compound  symmetry  case  observed  functional  remark  result
Co6In2CN  Fm-3m, no. 225  -  -  MACE-MPA-0 (machine-learned potential)  -  atomic volume 11.3 Å³/atom
T-yttrium niobate  -  +2.4% isotropic strain within the (001) plane  unstrained YNbO4 (M fergusonite (monoclinic), C2/c): highest zone-centre phonon 815 cm⁻¹ (powder, Raman-active modes only, Raman spectroscopy)  DFT-PBEsol  without LO-TO splitting  highest Γ-point phonon frequency 769 cm⁻¹
LaAuMgSb2  P3m1  -  -  DFT-HSE06  -  theoretical lowest direct bandgap 0.650 eV; modulus of rigidity (Hill average) 22.73 GPa; Hill-averaged Young's modulus 59.65 GPa; elastic stiffness coefficient c11 115.2 GPa; elastic stiffness coefficient c12 38.46 GPa; elastic stiffness coefficient c13 29.66 GPa
ordered KTlSe1.5S0.5  Fmm2, no. 42  -  -  DFT (LDA)  -  hole eff. mass (directional harmonic avg.) 0.751 mₑ; formation energy referenced to the I4/mcm phases of KTlSe2 and KTlS2 4.022 meV atom⁻¹